We ran r2SCAN with HSE06 band edges on the Ag interstitial in tetragonal ordered In0.5Al0.5P in P-4m2 (dopant-favourable growth limit, μ_Ag − μ_Ag(elemental) = 0 eV) (remark: a lower state may be missing; the defect may not keep this charge in a larger cell; not checked against measurements) and found that its formation energy at the VBM for charge state +2 is 1.60 eV.
We ran r2SCAN+rVV10 with HSE06 band edges on Hf on Al's site in GaAlSb2 in P-4m2 (an ordered alloy, in the growth that favours it most, with chemical potentials relative to the elements of -1.19 eV for Hf and -0.26 eV for Al) (remark: not checked against measurements) and found that its formation energy at the VBM for charge state +1 is 1.76 eV, its formation energy at the VBM for charge state 0 is 2.59 eV, its formation energy at the VBM for charge state -2 is 5.74 eV and its defect formation energy at mid-gap is 2.31 eV.
We ran r2SCAN with HSE06 band edges on the Co interstitial in ferroelectric orthorhombic hafnium dioxide (dopant-favourable growth limit, μ_Co − μ_Co(elemental) = 0 eV) (remark: a lower state may be missing; not checked against measurements) and found that its formation energy at the VBM for charge state -3 is 19.49 eV.
When a Re atom occupying a Cd lattice site in wurtzite cadmium(II) sulfide in P6_3mc (growth conditions Δμ_Re = 0 eV and Δμ_Cd = 0 eV, measured from the elemental solids or gases) is calculated with r2SCAN+rVV10 with HSE06 band edges (remark: not checked against measurements), the formation energy at the VBM for charge state +2 is 1.38 eV, the formation energy at the VBM for charge state +1 is 2.36 eV, the formation energy at the VBM for charge state 0 is 4.42 eV and the defect formation energy at mid-gap is 3.47 eV.
When a W atom occupying a Ge lattice site in triclinic ordered GeSe0.25S0.75 in P-1 (ordered alloy, 2i site, 3 S neighbors at 2.44 Å on average, most favorable growth conditions for the defect, Δμ_W = -1.54 eV, Δμ_Ge = 0 eV relative to the elements) is calculated with r2SCAN+rVV10 with HSE06 band edges (remark: not converged with the cell's size; not checked against measurements), the formation energy at the VBM for charge state +2 is 2.91 eV.